crystal & space group & case & method & remark & result \\
\hline
Ba₂OS & #31 & at 300 K & r²SCAN+rVV10 & - & ω at 50% κph accumulation 47 1/cm; ω at 90% κph accumulation 101 1/cm \\
G-La2Si2O7 & P21/c & Si 2p core level, reference: silicon, in space group 227 & r2SCAN & - & binding energy relative to the valence band maximum 98.84 eV; core-level binding energy shift 0.05 eV; core-level binding energy shift due to initial-state effects -2.09 eV; final-state part of the XPS binding energy shift 2.14 eV \\
SbSe & #164 & - & r²SCAN+rVV10 & - & mean vibrational frequency 105 1/cm; Debye temperature from the mean lattice vibrational frequency 201 K; largest phonon band gap 0 1/cm; zero-point vibrational energy (ZPVE) 19.5 meV atom⁻¹; gravimetric heat capacity at constant volume (298 K) 0.242 J/(g K) \\
lithium gallium disulfide & #33 & mobile electrons & HSE06 + spin-orbit coupling & - & S at carrier concentration 1e+18 cm⁻³ and T = 900 K -633 uV/K; S at carrier concentration 1e+19 cm⁻³ and T = 900 K -438 uV/K; S at carrier concentration 1e+20 cm⁻³ and T = 900 K -268 uV/K; S at carrier concentration 1e+21 cm⁻³ and T = 900 K -145 uV/K \\
HoBi₂O₄Br & #123 & at 600 K & r2SCAN & - & third-order force as a percentage of the second-order force for classical thermal displacements 21; 4ph percentage of the scattering rate of heat-carrying modes 16; 100 × κC/(κP + κC) 10 \\
Li3SbS3 & Pna21 & - & r2SCAN & signs depend on the cell's orientation & piezoelectric coefficient d15 1.3 pC/N; piezoelectric coefficient d24 -6.5 pC/N; piezoelectric coefficient d31 7.6 pC/N; piezoelectric coefficient d32 -1.0 pC/N; piezoelectric coefficient d33 -6.9 pC/N \\
PtAu2F6 & P21/c & holes & r²SCAN + spin-orbit coupling & The undoped crystal's own electrons and holes change the coefficient by 10 μV/K or more up to 10¹⁹ per cm³ at 600 K and up to 10²⁰ at 900 K, and the second set's often at heavier doping and lower temperature too. Those values hang on the gap, and on giving electrons and holes the same relaxation time. r2SCAN usually makes a gap too narrow. HSE06 gives these bands a gap of 1.52 eV & S at carrier concentration 1e+18 cm⁻³ and T = 300 K 678 uV/K; S at carrier concentration 1e+19 cm⁻³ and T = 300 K 480 uV/K; S at carrier concentration 1e+20 cm⁻³ and T = 300 K 288 uV/K; S at carrier concentration 1e+21 cm⁻³ and T = 300 K 127 uV/K \\
BaCo2Si2O7 & C2/c & - & r²SCAN+U & - & u_rms(Si) along a at 298 K 0.080 Å; root mean square displacement (RMSD) of Si along the crystallographic b axis at 298 K 0.073 Å; rms vibrational amplitude of silicon in the c direction at 298 K 0.078 Å; u_rms(O) along a at 298 K 0.110 Å; root mean square displacement (RMSD) of O along the crystallographic b axis at 298 K 0.098 Å; rms vibrational amplitude of oxygen in the c direction at 298 K 0.102 Å \\